DFT results

crystal; space group; method; remark; energy of mixing from CsCdBr3 and CsCdI3 in the Pm-3m structure [meV/atom]
Cs2Cd2I5Br; I4/mmm, #139; DFT-LDA; doubtful: the cell and its end members may not have kept one structure; 5.670